Relaxed structures from a DFT study of interstitial Au in HfZrO4 (P21)

They can include metastable forms and reference structures, such as a clean host or a free molecule. Learned potentials proposed many of the starting structures, and made any amorphous part.

A periodic cell (AuHf16O64Zr16, charge -2, net moment 1 μB), relaxed in DD-RSH-CAM with forces of up to 0.10 eV/Å left:
97
Lattice="-0.0046 0 10.5321 10.0993 0 5.2652 -0.0023 10.1551 5.266" pbc="T T T"
Au 1.813 0.373 2.37
Zr 1.08 2.89 2.519
O 2.822 3.332 3.438
O 5.286 1.322 3.938
O 0.147 1.374 3.891
O 0.134 6.379 3.884
O 0.108 3.902 4.155
O 2.91 0.688 4.641
O 7.857 0.711 4.6
O 2.867 5.715 4.623
Hf 3.833 2.558 5.149
Hf 1.156 0.018 5.484
Hf 6.219 0.045 5.544
Hf 1.166 5.113 5.561
O 1.904 7.92 5.817
O 7.178 3.266 6.014
O 2.162 3.202 6.072
O 4.844 1.336 6.541
O 9.884 1.392 6.539
O 4.869 6.408 6.474
O 4.853 3.877 6.733
O 7.203 5.817 7.194
O 2.141 0.569 7.266
O 7.196 0.766 7.257
O 2.14 5.787 7.264
Zr 6.275 7.591 7.746
Zr 1.192 7.694 7.699
Zr 6.175 2.588 7.786
Zr 1.281 2.463 7.933
Zr 8.921 0.053 8.054
Zr 8.855 5.143 8.135
Zr 3.864 5.204 8.096
Zr 4.186 10.086 8.146
O 2.869 3.531 8.639
O 3.061 8.165 8.567
O 7.932 8.334 8.626
O 7.883 3.318 8.657
O 0.164 6.377 9.131
O 5.099 1.296 9.181
O 5.262 6.382 9.166
O 0.143 8.951 9.338
O 0.158 3.793 9.402
O 5.222 3.845 9.378
O 5.317 8.906 9.396
O 2.3 1.486 9.605
O 7.863 0.788 9.844
O 2.873 5.855 9.915
O 7.86 5.859 9.86
Hf 3.78 2.647 10.39
Hf 8.914 2.561 10.438
Hf 3.857 7.632 10.402
Hf 8.926 7.655 10.397
Hf 6.174 0.025 10.684
Hf 1.131 5.149 10.687
Hf 6.203 5.106 10.752
O 2.121 8.324 11.179
O 7.224 3.311 11.293
O 7.195 8.351 11.268
O 2.174 3.453 11.359
O 4.826 1.313 11.773
O 9.91 1.288 11.756
O 4.857 6.38 11.771
O 9.84 6.354 11.796
O 9.777 8.94 11.835
O 9.923 3.816 12.04
O 4.844 3.861 12.006
O 4.846 8.936 11.987
O 7.166 0.776 12.469
O 2.056 5.746 12.51
O 7.209 5.791 12.498
Zr 6.196 2.608 13.028
Zr 1.134 7.595 12.962
Zr 6.237 7.626 13.023
Zr 8.84 0.003 13.283
Zr 3.801 5.13 13.381
Zr 8.916 5.084 13.36
Zr 3.841 10.055 13.451
O 2.978 8.008 13.661
O 7.856 3.308 13.93
O 7.955 8.36 13.852
O 10.058 1.258 14.33
O 5.197 6.345 14.406
O 5.397 8.849 14.534
O 0.195 8.877 14.467
O 5.182 3.831 14.625
O 7.869 5.856 15.114
O 3.266 9.643 15.395
Hf 3.791 7.638 15.584
Hf 8.902 7.659 15.611
Hf 8.87 2.515 15.666
Hf 1.29 10.049 15.709
Hf 6.181 5.091 15.967
O 7.284 8.418 16.542
O 9.882 6.425 17.011
O 9.793 3.951 17.21
O 9.894 8.929 17.184
O 4.99 8.893 17.262

A periodic cell (AuHf16O64Zr16, charge -3), relaxed in DD-RSH-CAM:
97
Lattice="-0.0046 0 10.5321 10.0993 0 5.2652 -0.0023 10.1551 5.266" pbc="T T T"
Au 1.82 0.466 2.342
Zr 1.123 2.953 2.516
O 2.813 3.411 3.472
O 5.268 1.314 3.922
O 0.167 1.383 3.89
O 0.132 6.383 3.877
O 0.089 3.914 4.179
O 7.846 0.715 4.593
O 2.876 5.743 4.631
O 2.91 0.685 4.662
Hf 3.837 2.548 5.141
Hf 1.154 0.017 5.458
Hf 6.21 0.045 5.534
Hf 1.175 5.125 5.569
O 1.89 7.905 5.799
O 7.175 3.261 6.016
O 2.171 3.204 6.072
O 4.844 1.338 6.534
O 9.853 1.377 6.538
O 4.872 6.401 6.483
O 4.858 3.873 6.747
O 7.205 5.82 7.201
O 2.134 0.556 7.252
O 7.192 0.753 7.254
O 2.146 5.789 7.266
Zr 1.204 7.752 7.696
Zr 6.173 2.572 7.795
Zr 6.263 7.593 7.757
Zr 1.287 2.456 7.928
Zr 8.956 0.058 8.037
Zr 8.855 5.138 8.136
Zr 3.854 5.196 8.11
Zr 4.127 10.062 8.121
O 2.867 3.522 8.641
O 3.095 8.119 8.556
O 7.929 8.332 8.624
O 7.878 3.316 8.655
O 0.165 6.388 9.128
O 5.099 1.282 9.166
O 5.271 6.367 9.177
O 0.161 3.803 9.399
O 5.212 3.823 9.404
O 0.11 8.938 9.353
O 5.313 8.903 9.396
O 2.308 1.46 9.568
O 7.872 0.793 9.832
O 7.855 5.846 9.861
O 2.876 5.853 9.921
Hf 3.756 2.606 10.424
Hf 8.921 2.56 10.437
Hf 3.865 7.629 10.403
Hf 8.918 7.645 10.391
Hf 6.194 0.019 10.676
Hf 1.121 5.172 10.676
Hf 6.198 5.089 10.758
O 2.116 8.313 11.163
O 7.234 3.312 11.298
O 2.172 3.491 11.335
O 7.174 8.337 11.255
O 4.893 1.305 11.736
O 9.919 1.288 11.749
O 9.838 6.346 11.792
O 4.854 6.375 11.777
O 9.733 8.914 11.815
O 9.933 3.814 12.049
O 4.844 3.852 12.033
O 4.834 8.94 11.987
O 7.195 0.773 12.461
O 2.056 5.76 12.511
O 7.207 5.791 12.502
Zr 6.199 2.589 13.033
Zr 1.13 7.606 12.962
Zr 6.239 7.635 13.018
Zr 8.853 0.006 13.29
Zr 8.923 5.087 13.356
Zr 3.81 5.151 13.39
Zr 3.826 10.058 13.461
O 2.975 8.02 13.667
O 7.858 3.307 13.928
O 7.945 8.351 13.851
O 10.053 1.273 14.33
O 5.207 6.351 14.417
O 5.392 8.848 14.531
O 0.193 8.882 14.467
O 5.188 3.83 14.636
O 7.874 5.842 15.12
O 3.276 9.642 15.422
Hf 3.803 7.641 15.597
Hf 8.892 7.654 15.612
Hf 8.874 2.52 15.668
Hf 1.302 10.024 15.747
Hf 6.184 5.083 15.979
O 7.279 8.409 16.544
O 9.878 6.432 17.016
O 9.778 3.956 17.193
O 4.989 8.883 17.25
O 9.891 8.93 17.185

A periodic cell (AuHf16O64Zr16, charge -2, atomic moments summing to 0.7 μB), relaxed in r2SCAN:
97
Lattice="-0.0046 0 10.5321 10.0993 0 5.2652 -0.0023 10.1551 5.266" pbc="T T T"
O 2.1 0.673 2.019
Zr 1.188 2.62 2.441
Zr 3.869 0.156 2.833
O 3.088 3.052 3.286
O 0.181 1.308 3.899
O 5.284 1.32 3.937
O 0.167 6.458 3.927
O 0.16 3.877 4.072
O 7.875 0.767 4.621
O 2.879 0.767 4.676
O 2.91 5.758 4.651
Hf 3.869 2.569 5.137
Hf 1.125 0.08 5.425
Hf 6.199 0.045 5.488
Hf 1.144 5.112 5.476
O 2.121 3.235 5.892
O 7.197 3.264 5.982
O 2.15 8.266 6.047
O 4.838 1.312 6.513
O 9.812 1.293 6.546
O 4.808 6.418 6.556
O 4.831 3.869 6.687
O 7.174 0.676 7.25
O 2.011 0.621 7.267
O 2.099 5.604 7.269
O 7.16 5.811 7.272
Zr 1.146 2.532 7.694
Zr 6.236 2.563 7.75
Zr 6.175 7.684 7.782
Zr 1.281 7.556 7.922
Zr 8.919 0.017 8.103
Zr 3.807 0.076 8.118
Zr 8.921 5.146 8.064
Zr 3.841 5.003 8.184
O 3.027 2.87 8.388
O 7.988 3.244 8.576
O 7.924 8.359 8.643
O 2.912 8.588 8.615
O 0.159 1.311 9.189
O 5.225 1.284 9.178
O 0.218 3.807 9.196
O 5.116 6.39 9.205
O 5.415 3.797 9.262
O 0.187 8.874 9.389
O 5.252 8.941 9.363
O 2.331 6.556 9.598
O 2.878 0.609 9.92
O 7.883 0.759 9.876
O 7.867 5.854 9.868
O 3.249 4.545 10.128
Hf 3.804 2.56 10.326
Hf 8.911 2.591 10.351
Hf 1.29 4.987 10.437
Hf 8.922 7.659 10.437
Hf 3.796 7.753 10.378
Hf 6.177 0.025 10.704
Hf 6.162 5.12 10.685
Hf 1.15 0.062 10.824
O 1.904 2.812 11.071
O 7.277 3.327 11.255
O 7.216 8.375 11.27
O 2.168 8.518 11.326
O 4.844 1.336 11.75
O 9.857 1.351 11.764
O 4.791 6.403 11.77
O 9.883 6.373 11.768
O 9.882 3.857 11.893
O 4.963 3.817 11.957
O 9.907 8.902 12.01
O 4.825 8.952 11.973
O 7.164 0.701 12.478
O 7.114 5.812 12.49
Au 1.804 5.448 12.885
Zr 6.267 2.53 13.008
Zr 6.188 7.703 13.023
Zr 1.08 7.977 13.04
Zr 8.837 5.093 13.289
Zr 8.864 0.083 13.402
Zr 4.179 5.029 13.408
O 7.965 3.217 13.881
O 7.892 8.345 13.918
O 2.857 8.373 13.95
O 10.076 6.338 14.364
O 5.292 6.417 14.504
O 5.208 8.925 14.61
O 5.342 3.837 14.652
O 0.124 8.99 14.688
O 7.861 5.771 15.155
Hf 8.932 2.59 15.663
Hf 8.879 7.607 15.665
Hf 3.835 7.657 15.68
Hf 6.201 5.139 16.077
O 7.165 8.326 16.522
O 9.777 3.883 17.077
O 9.861 6.481 17.087
O 4.83 8.963 17.23
O 9.769 9.03 17.169
